| formula | system | theory | remark | Bader charge on Si at the site of attack [e] | Bader charge on the leaving H atom [e] |
|---|---|---|---|---|---|
| hydrogenated amorphous silicon carbonitride (SiCN:H) with 39% H (modelled as Si36N22C28H54) | reaction Si-H + HBr → Si-Br + H2 of one molecule with one Si-H bond, at one 1.5 Å bond picked for a low transition state, with the attacked Si bonded to 1 H, 2 N and 1 C, and the leaving H to 1 Si, before the molecule comes | r2SCAN+rVV10 | the glass is a bond-switching model | 2.93 | -0.69 |